When an unsupported (011) nanosheet comprising 8 cationic layers of orthorhombic Pca21-Hf0.5Zr0.5O2 (polar axis c, Hf and Zr in alternate planes, at +3% biaxial strain, bare, faces named by its polarization as cut) is calculated with r2SCAN+rVV10 (remark: not checked against measurements; the film left that phase as it relaxed, and what it became depends on the search), the average bond length d_avg in cation layer 7 counted from the face on the positive side of the polarization is 2.136 Å and the average bond length d_avg in cation layer 8 counted from the face on the positive side of the polarization is 2.118 Å. When the OH⁺ + W(OH)3 + 2e⁻ fragmentation channel of gas-phase W(OH)4 under electron impact is calculated with CCSD(T)//ωB97X-D3(BJ) (remark: not checked against measurements; a ground state's spin is unsure), the E_th (thermochemical, 0 K) is 17.34 eV. We ran RPBE//r2SCAN+rVV10 on the reaction In* + 3 F* + C2H6(g) → In vacancy + InF2(C2H5)(g) + HF(g) at a top In atom (originally bonded to 6 F) on (01-12) facet of InF3 (1.17 nm² supercell) (remark: r2SCAN+rVV10 missed its lab check on which materials etch) and found that its overall reaction energy per atom removed is 3.78 eV. When tricarbonyl(trimethylenemethane)ruthenium adsorbed on a full inhibitor layer of methanethiol (bound by MeSH → CH3S* + ½ H2; 6.1 per nm²), less one molecule per cell, on bare Cu(111) (1.48 nm² cell, gas at 10 Pa) is calculated with transition-state theory on optB88-vdW//r2SCAN+rVV10 (remark: not checked against measurements; with estimated vibrations), the log10 of the equilibrium fractional coverage by the intact molecule at 250 °C, ignoring reactions is -5.5. We ran rev-vdW-DF2 on Rh(cod)Cp adsorbed on Rh(111) precovered with 5.7 NH per nm² (1.57 nm² cell, cod: 1,5-cyclooctadiene) and found that its length of the longest Rh-C bond within the adsorbed species is 2.29 Å and its length of the longest C-C bond within the adsorbed species is 1.54 Å. When V_O near the Al2O3/Si(001) interface (5.4 Å into the amorphous Al2O3 from interface 1, the upper (001) face of Si against Al2O3, at a site bonded to 4 Al, Fermi level at the VBM of Si, against O2 molecules) is calculated with DFT-r2SCAN (remark: one site in one model; not checked against measurements), the formation energy (q = +1) is 5.91 eV and the formation energy (q = 0) is 6.93 eV. When rutile TiO2 with 1 Y for Ti and 1 V for Ti in 8 formula units (lowest arrangement found, stress-free, space group Cm, the ideal rutile cell's axes a ≤ b) is calculated with r2SCAN+rVV10 (remark: this method missed its lab check; functionals give different forms of the rutile cell; the cell is polar, so this may be a frozen ferroelectric's response; undoped rutile TiO2 comes out much too soft), the frequency of the soft mode polarized along a is 188 cm^-1, the soft-mode wavenumber along b is 188 cm^-1, the soft-mode frequency along the c axis is 76 cm^-1, the ratio of the soft-mode dielectric strength to the ionic permittivity along a is 0.62, the b-axis soft-mode contribution normalized to the b-axis ionic dielectric constant is 0.62 and the relative weight of the soft mode in the phonon part of the permittivity (E ∥ c) is 0.41. We ran PBE0-D3(BJ)//ωB97X-D3(BJ) on the gas-phase dissociative ionization e⁻ + SeMe(SH) → SeMe + SH⁺ + 2 e⁻ (remark: not checked against measurements) and found that its E_th (thermochemical, 0 K) is 12.79 eV. When the decomposition of CH3NH* into CH2NH* and H* over Ni/Si-terminated NiSi(010) (lattice constants ordered b < a < c) is calculated with optB88-vdW//rev-vdW-DF2 (remark: the same calculation in rev-vdW-DF2 missed its lab check; the barrier may be too low, as DFT didn't follow the whole path), the E_a from the adsorbed reactant is 0.79 eV. We ran optB86b-vdW on r2SCAN geometries on Au on Al's site in TiAl3 (I4/mmm) (the lowest of the inequivalent sites) (remark: not checked against measurements) and found that its dissolution energy of Au with elemental bulk Au and Al as reference states is 0.10 eV. When the splitting of a free NiOF molecule into neutral NiO and F fragments is calculated with r2SCAN-D4//ωB97X-D3(BJ) (remark: not checked against measurements; the double hybrid and the other functionals disagree), the dissociation energy at 0 K is 4.71 eV. We ran DFT-r2SCAN on a Ga atom (bonded to 4 O; 3.99 Å from the defect) at an O vacancy holding two H (charge 0; as two H on metals; the missing O was bonded to 2 Ga and 1 Zn; nearest metals Ga at 1.7 Å, Zn at 1.9 Å, Ga at 2.9 Å, Zn at 3.4 Å and Zn at 3.6 Å) in a-Ga-Zn-O (cation ratio Ga:Zn = 1:5) (remark: such values missed their lab check; a learned potential made the glass; includes a lasting rearrangement of the glass) and found that its ⁷¹Ga C_Q is 21.0 MHz and its asymmetry parameter of the nuclear quadrupole interaction is 0.84. We ran LAK on r2SCAN geometries on Mo-substituted ZnO (P63mc, Zn-site dopant fraction 2.08%, dopant density 8.8×10²⁰ cm⁻³) (neutral dopants on a regular lattice, r2SCAN cell of the dopant-free crystal, SOC off) (remark: the same calculation in HSE06 missed its lab check) and found that its computed doping-induced band gap change between the host-like band edges is -0.013 eV. When a nitrogen–nitrogen defect pair (N(O)–N(O)) in alpha-Al2O3 (charge +2, spin 1, about C1 symmetry, nucleus: Al with 5 O at 1.83 to 1.98 Å and 1 N at 2.12 Å, 2.9 Å from the atom with the most spin) is calculated with PBEsol on HSE06 geometries (remark: the isotropic part lacks core polarization), the a_iso(²⁷Al) is 22.1 MHz and the axial part b of the aluminum-27 hyperfine interaction (A∥ = A_iso + 2b) is 3.37 MHz. When a C atom (in CO; bonded to O, and to 2 W of the surface) of reacted CoCp(CO)2 (split into C6H5CoO (on W) and CO (on W)) on pristine W(110) (adsorbed at a surface density of 0.88 × 10¹⁴ per cm²) is calculated with RPBE ΔSCF on r2SCAN+rVV10 geometries (remark: not checked against measurements; other products may be lower), the C 1s binding energy shift vs. C bound to O and Co in gaseous CpCo(CO)2 (adsorbate-free surface's work function added) is -2.80 eV. When NH(CH3)2 adsorbed on clean Ti(0001) (undissociated, 0.84 molecules/nm²) is calculated with r2SCAN+rVV10 (remark: the slab's magnetism is unchecked; the slab's magnetism is probably much exaggerated), the surface deformation energy is 0.19 eV, the E_def(adsorbate) is 0.03 eV, the interaction energy of the strained adsorbate and surface in the distortion/interaction analysis is -1.37 eV and the E_c^nl contribution to E_ads is -0.27 eV. We ran DFT-r2SCAN on a tantalum substitutional on lithium (Ta(Li)) in ferroelectric LiNbO3 and found that its net atomic charge of Ta from Bader analysis, defect charge state +4 is 3.03 e and its net atomic charge of Ta from Bader analysis, defect charge state +2 is 2.68 e. We ran harmonic transition-state theory on RPBE//rev-vdW-DF2 on the reaction HCN* → CN* + H* on Ru(10-11) and found that its base-10 logarithm of the forward reaction rate constant in s⁻¹ at 200 °C is 8.9, its base-10 logarithm of the forward reaction rate constant in s⁻¹ at 300 °C is 9.7, its base-10 logarithm of the forward reaction rate constant in s⁻¹ at 400 °C is 10.2, its log10(k_rev/s⁻¹) at 300 °C, per site at unit coverages is 5.6 and its log10 γ at 300 °C, γ = reaction probability per gas-surface collision is 0.0. We ran r2SCAN+rVV10 on an adatom of Ti on free-standing monolayer phosphorene and found that its equilibrium charge state at midgap is 0.00 e. We ran RPBE ΔSCF on r2SCAN+rVV10 geometries on a C atom (bonded to H and 2 N; C-N 1.32 to 1.34 Å) of gaseous 1,2,4-triazole (isolated molecule) and found that its vacuum-referenced C 1s core-level binding energy calibrated against one experimental peak is 292.59 eV and its ΔE_B(C 1s) relative to C bound to 4 H in CH4(g) is 1.75 eV. We ran RPBE//PBE0-D3(BJ) on the gas-phase reaction PtI2 → PtI + I (remark: not checked against measurements; spin-orbit coupling is treated only roughly) and found that its ΔH_rxn at 298 K is 235.3 kJ/mol. We ran DFT-r2SCAN on an O atom (bonded to 1 In, 2 Ga and 1 Zn; 3.07 Å from the defect) at interstitial H (charge -1; as H on metal; nearest metals In at 1.9 Å, In at 2.2 Å, Ga at 2.6 Å, Ga at 2.6 Å and Zn at 2.8 Å) in amorphous InGaZnO4 (remark: not checked against measurements; a learned potential made the glass; usually not the lowest form at this charge; without the cell's charged background, about 0.2 eV higher per unit of positive charge; with the core hole its sign may differ) and found that its initial-state O 1s core-level binding energy shift relative to the O average in the defect-free film is 0.63 eV and its initial-state ΔBE(O 1s) vs. the same atom without the defect is 0.27 eV. When the electron-induced loss of a singly charged bromine cation from gas-phase C2H5Br leaving neutral C2H5 and 2 free electrons (parent molecule: bromoethane) is calculated with B2GP-PLYP-D3(BJ)//ωB97X-D3(BJ) (remark: this method's mean absolute error is over its lab check's limit), the E_th (thermochemical, 0 K) is 14.55 eV. When AlH3Cl(ads) → AlH2Cl(ads) + H(ads) on Al-terminated RuAl(100) is calculated with rev-vdW-DF2 (remark: this method puts whole depositions too far uphill), the energy of reaction with all species adsorbed separately is 0.57 eV.